At the DFT-r2SCAN level, a Ga atom (bonded to 4 O; 2.60 Å from the defect) at interstitial H (charge -1; as a hydroxyl; nearest metals Ga at 2.5 Å, Zn at 2.6 Å, Ga at 2.6 Å, In at 2.8 Å and Ga at 3.0 Å) in amorphous InGaZnO₄ quenched at 270 K/ps (remark: such values missed their lab check; a learned potential made the glass; metals trap two of the electrons, and in HSE06 such forms are almost never as stable as charge +1; includes a lasting rearrangement of the glass) shows a quadrupole coupling C_Q of ⁷¹Ga of -18.1 MHz and a field-gradient asymmetry η of 0.07.